{"formula": "CoP2", "sg": "Pa-3", "xc": "PET-OMat-S (machine-learned potential)", "remark": "doubtful: the cell is unstable against strain in DFT", "elastic stiffness c11 [GPa]": 170.2, "elastic stiffness c12 [GPa]": 157.8, "elastic stiffness c44 [GPa]": -3.72}